Simulation summary

cleavage of SiHCl₃* into SiHCl₂* and Cl* on the (111) face of Ni/Si-terminated NiSi predosed with 1.9 acac per square nanometre, 1.54 nm² cell, acac: acetylacetonate / RPBE//rev-vdW-DF2 (remark: the path may rise further; only an estimate, as no saddle converged; the reactant is unbound in this method, so this means little) / intrinsic activation energy of the surface step, from the adsorbed reactant 0.92 eV
dissociation of adsorbed CHCCHCHCCH₂C into adsorbed CCH₂CCHCHCC and H on Ir(100) / optB88-vdW//rev-vdW-DF2 (remark: the same calculation in rev-vdW-DF2 missed its lab check) / intrinsic activation energy of the surface step, from the adsorbed reactant 1.04 eV
surface step Si(CH₃)₃* → Si(CH₃)₂* + CH₃* on aluminum/copper-terminated θ-CuAl₂(101) / RPBE//rev-vdW-DF2 / intrinsic activation energy of the surface step, from the adsorbed reactant 0.90 eV
the reaction MoH2* → MoH* + H* on Mo/Si-terminated tetragonal MoSi2(110) / r2SCAN+rVV10//rev-vdW-DF2 (remark: the same calculation in rev-vdW-DF2 missed its lab check) / intrinsic activation energy of the surface step, from the adsorbed reactant 1.11 eV
CH₃CH(CH₃)OH* → CH₃CH(CH₃)O* + H* on Mo(110) precovered with 1.7 C₆H₆/nm², simulation cell of 1.75 nm² in the surface plane / r2SCAN+rVV10//rev-vdW-DF2 (remark: the same calculation in rev-vdW-DF2 missed its lab check on clean surfaces' barriers) / intrinsic activation energy of the surface step, from the adsorbed reactant 0.17 eV
CH₃CH(CH₃)OH* → CH₃CH(CH₃)O* + H* on Ru(0001) precovered with 5.9 CH₃/nm², simulation cell of 1.02 nm² in the surface plane / rev-vdW-DF2 (remark: this method missed its lab check on clean surfaces' barriers) / intrinsic activation energy of the surface step, from the adsorbed reactant 0.53 eV / transition-state energy relative to that on the clean surface, both referenced to the gas phase 0.15 eV
reaction Co(CH3CH(CH3)NCHCNCH(CH3)CH3)* → Co* + CH3CH(CH3)NCHCNCH(CH3)CH3* on Co/Si-terminated CoSi(100) precovered with 12.8 Si per nm², simulation cell of 1.56 nm² in the surface plane / r2SCAN+rVV10//rev-vdW-DF2 (remark: the same calculation in rev-vdW-DF2 missed its lab check on clean surfaces' barriers; the surface itself rearranges; the path may rise further; only an estimate, as no saddle converged; the slab's lower magnetic state isn't used) / intrinsic activation energy of the surface step, from the adsorbed reactant 1.12 eV
reaction Rh(acac)(cod)* → Rh(cod)* + acac* on Rh(111) precovered with 4.5 C2H5 per nm², 1.57 nm² cell, acac: acetylacetonate, cod: 1,5-cyclooctadiene / optB88-vdW//rev-vdW-DF2 (remark: the same calculation in rev-vdW-DF2 missed its lab check on clean surfaces' barriers; the barrier may be too high, as the path starts above the reactants' lowest state) / intrinsic activation energy of the surface step, from the adsorbed reactant 1.70 eV / Ea,app (from the gas-phase reactant) 0.63 eV